| compound | space group | system | theory | result |
|---|---|---|---|---|
| Yb2CN2O2 | P-3m1 | S substituting for N, 1 in 8 | PET-OMat-S (machine-learned potential) | substitutional energy 2.69 eV |
| Pt₂ScSi₂ | P4/nmm, No. 129 | - | r2SCAN | volume 16.1 A^3/atom |
| NaInSi2O6 | C2/c | (001) surface, 10.3 Å film | PBEsol | surface energy 1.23 J/m2 |
| Al₃InO₁₆W₄ | P-1, No. 2 | - | r2SCAN | average nearest-neighbor distance around In (CN = 6) 2.122 Å |
| Co₈NbTi₆V | I4/mmm, No. 139 | - | PBEsol | theoretical density 7.360 g/cm³; mean nearest-neighbour (NN) spacing 2.532 Å; a 4.167 Å; unit-cell parameter c 23.46 Å; average nearest-neighbor distance around V (CN = 8) 2.577 Å; average nearest-neighbor distance around Nb (CN = 8) 2.577 Å |
| HfPt₃S₈ | C2/m, No. 12 | Bi-on-Pt substitution (site 2 of 2), 1 in 9 | r2SCAN | cell spin magnetic moment 1 Bohr magnetons; largest single-site spin moment (m_max) 0.132 Bohr magnetons |
| BiSeSn | P3m1, No. 156 | - | rVV10 | C44 20.02 GPa; VRH Poisson's ratio 0.276 |
| Ge₂RhSiSr | I4mm, No. 107 | neutral Si vacancy, 45-atom cell, from the pure elements | PET-OMAD-S (machine-learned potential) | E_f 1.82 eV |